Calculated properties

PET-OMat-S (machine-learned potential) run on CdAs2 (I4122), -0.75% uniaxial strain along [110] finished: average volume per atom = 26.5 A^3/atom